* CoPtNi2Si5 (space group P3m1, no. 156): HSE06 (remark: doubtful: it includes the strain energy of another functional's geometry) formation energy -0.34 eV per atom
* Li2CuSbS4 (space group Pc, no. 7), -2% biaxial strain parallel to (001): r2SCAN calculated band gap 1.30 eV
* MgFeC2O6 (space group R-3): MACE-MPA-0 (machine-learned potential) elastic constant C44 35.15 GPa, Poisson's ratio (Hill average) 0.312, longitudinal speed of sound in a polycrystal 7.080 km/s, transverse speed of sound in a polycrystal 3.702 km/s, elastic Debye temperature 574.5 K
* W2N3I3 (space group Pm), on the lattice of U2N3I3: HSE06 calculated band gap 0.59 eV
* V2O5 (space group I4/mmm, no. 139), lattice parameters set to Nb2O5 values: r²SCAN+rVV10 magnetic moment 0.00 μB per atom
* Ca4Mg4Si3Ge (space group I4mm, no. 107), +0.5% biaxial strain parallel to (001): SOGGA11 energy relative to the unstrained cell 0.213 meV/atom, mean in-plane stress, positive in tension 0.388 GPa
* Fe2PtCu8 (space group C2/m, no. 12): r2SCAN density of states within about 0.4 eV of the Fermi level 0.467 states/eV per atom, spin polarisation near the Fermi level -36.27 %, largest spin moment on one atom 3.000 μB
* Lu4ZrSn3O14 (space group R-3m, no. 166): HSE06 volume 12.6 Å³ per atom
* Bi4SSe3Te2 (space group R3m, no. 160): HSE06+D3(BJ) calculated band gap 1.09 eV
* Ca4Cu8GaGeAs6 (space group I-42m): r2SCAN density 6.023 g/cm³, mean distance to the nearest neighbour 2.560 Å, lattice constant a 5.792 Å, lattice constant c 20.72 Å, mean distance from the Ga site to its 4 nearest neighbours 2.491 Å
* TiIrRhGa (space group I-4m2, no. 119): optB86b-vdW calculated band gap 0.00 eV
* In2BSbAs2 (space group Imm2, no. 44), uniaxially strained by -1% along [100]: PBEsol volume 24.5 Å³ per atom
* Na2LiBi3ZrS8 (space group C2/m, no. 12): PET-OMat-S (machine-learned potential) formation energy -0.91 eV per atom
* Pt2Si3 (space group P6_3/mmc, no. 194), at 4 gigapascals: r2SCAN change in volume -2.092 %
* C2N2Te4 (space group P2_1/c, no. 14): HISS calculated band gap 2.04 eV
* Sr3MgO4 (space group Pm-3m): r2SCAN calculated band gap 2.77 eV
* hexagonal VSi2: r²SCAN+SOC calculated band gap 0.00 eV; vs expt.: band gap 0 eV (a metal, no gap)
* NaCaLuH6 (space group P-6, no. 174): optB86b-vdW volume 10.7 Å³ per atom
* Li2CrCl4 (space group C2/m, no. 12): PBEsol largest spin moment on one atom 3.588 μB
* Ag2SnS2Te (space group Cmc2_1, no. 36), uniaxially strained by +0.5% along [100]: HSE06 lattice constant a 12.57 Å, lattice constant b 7.414 Å, lattice constant c 7.102 Å, density 5.280 g/cm³, mean distance to the nearest neighbour 2.509 Å, shortest distance from S to its first shell of neighbours 2.379 Å
* CdTaNi2 (space group P4/mmm): PBEsol elastic Debye temperature 301.9 K
* ε-InSe (space group P-6m2, no. 187), uniaxially strained by +3.6% along [11-20]: rev-vdW-DF2 volume 30.3 Å³ per atom
* Nb3AlN (space group Cmcm, no. 63), lattice parameters set to Nb3GaN values: SCAN+rVV10 calculated band gap 0.00 eV
* V2Ta3W2C7 (space group R3m, no. 160): SG4 density of states within about 0.4 eV of the Fermi level 0.464 states/eV per atom